DFT results

Calculations on a (11-20) slab of Al3 Ni1 (space group R-3m) (t_film = 7.2 Å) with PBE yield a mean distance to the closest neighbouring atom of 2.490 Å, an extent of the slab's atomic coordinates along the surface normal of 5.716 Å and a smallest interatomic separation of 2.333 Å.
Calculations on a (010) slab of Si4 Ti1 V1 (space group Amm2) (t_film = 3.5 Å) with PBEsol yield a mean distance to the closest neighbouring atom of 2.442 Å, an extent of the slab's atomic coordinates along the surface normal of 2.724 Å and a smallest interatomic separation of 2.376 Å.
With PBEsol, we obtain for a (010) thin film of Ni1 Pt1 Si2 (~11 Å thick, indexed on the ordered crystal's axes, outermost Si replaced by Al) a mean distance to the closest neighbouring atom of 2.344 Å, a thickness d from the bottommost to the topmost atom of 9.696 Å and a nearest-neighbour distance from a substitution site to the rest of the slab of 2.336 Å.
With PBE, we obtain for the (010) surface of TiIrO4 (space group Cmmm) (13.0 Å film) a mean distance to the closest neighbouring atom of 1.954 Å, an extent of the slab's atomic coordinates along the surface normal of 12.40 Å and a smallest interatomic separation of 1.821 Å.
With PBEsol, we obtain for a (010) slab of N3 Nb2 Ta1 (space group Amm2) (t_film = 7.3 Å) a mean distance to the closest neighbouring atom of 2.130 Å, an extent of the slab's atomic coordinates along the surface normal of 5.698 Å and a smallest interatomic separation of 2.037 Å.
Calculations on a (11-20) slab of WZ GaAs (t_film = 12.0 Å) with PBEsol yield a mean distance to the closest neighbouring atom of 2.443 Å, an extent of the slab's atomic coordinates along the surface normal of 10.45 Å and a smallest interatomic separation of 2.416 Å.
Calculations on the (001) surface of Co2Cu2Al (space group I4/mmm) (7.3 Å film) with PBE yield a mean distance to the closest neighbouring atom of 2.463 Å, an extent of the slab's atomic coordinates along the surface normal of 5.755 Å and a smallest interatomic separation of 2.455 Å.
With rev-vdW-DF2, we obtain for a sheet of PbV2O6 (space group C2/m) (1 layer) a mean distance to the closest neighbouring atom of 1.791 Å, a thickness d from the bottommost to the topmost atom of 8.849 Å, a unit-cell parameter a of 3.698 Å and a cell length b of 15.13 Å.
With PBEsol, we obtain for the (100) surface of SrGa4 (space group I4/mmm) (4.4 Å film) a mean distance to the closest neighbouring atom of 2.782 Å, an extent of the slab's atomic coordinates along the surface normal of 2.485 Å and a smallest interatomic separation of 2.633 Å.
Calculations on a (001) slab of N5 Nb3 (space group Cmcm) (t_film = 15.5 Å) with PBE yield a mean distance to the closest neighbouring atom of 1.964 Å, an extent of the slab's atomic coordinates along the surface normal of 14.26 Å and a smallest interatomic separation of 1.829 Å.
Calculations on a (11-20) slab of S3 Se2 Zn5 (space group R3m) (t_film = 5.9 Å) with PBE yield a mean distance to the closest neighbouring atom of 2.327 Å, an extent of the slab's atomic coordinates along the surface normal of 4.353 Å and a smallest interatomic separation of 2.269 Å.
Calculations on a (110) slab of Al1 Sb1 (t_film = 6.5 Å) with PBEsol yield a mean distance to the closest neighbouring atom of 2.662 Å, an extent of the slab's atomic coordinates along the surface normal of 4.881 Å and a smallest interatomic separation of 2.654 Å.